DFT results

Within r2SCAN meta-GGA, ZnAuAgTi (F-43m, #216) is found to have a free-carrier plasma energy without interband screening of 3.75 eV, a ħω of the lowest plasmon of 11.72 eV, an interband transition threshold of 0.32 eV, an absorptance averaged over the solar spectrum in the opaque limit of 48 %, a visible light transmittance of a 10 nm film of 35 % and a mean imaginary part of the interband dielectric function from 800 to 2500 nm of 34. Within r2SCAN meta-GGA, MnNb$_{2}$Ta (P4/mmm, #123) is found to have a free-carrier plasma energy without interband screening of 5.22 eV, a minimum unscreened plasma energy over polarizations of 3.66 eV, a ħω of the lowest plasmon of 20.57 eV, a localised surface plasmon Q factor (−ε$_{1}$/ε$_{2}$) for 633 nm light of 0.29, an absorptance averaged over the solar spectrum in the opaque limit of 34 % and a visible light transmittance of a 10 nm film of 20 %. Y$_{3}$Se$_{4}$ (C2/m, #12) was studied in r2SCAN+rVV10, where its free-carrier plasma energy without interband screening equals 3.25 eV, its minimum unscreened plasma energy over polarizations equals 2.80 eV, its ħω of the lowest plasmon equals 1.49 eV, its transparency window width above the plasmon energy equals 1.46 eV, its absorptance averaged over the solar spectrum in the opaque limit equals 69 % and its visible light transmittance of a 10 nm film equals 89 %. AgPdSe2 (R-3m) was studied in r2SCAN meta-GGA, where its free-carrier plasma energy without interband screening equals 5.02 eV, its minimum unscreened plasma energy over polarizations equals 4.29 eV, its ħω of the lowest plasmon equals 16.87 eV, its localised surface plasmon Q factor (−ε$_{1}$/ε$_{2}$) for 633 nm light equals 1.0, its absorptance averaged over the solar spectrum in the opaque limit equals 29 % and its visible light transmittance of a 10 nm film equals 34 %.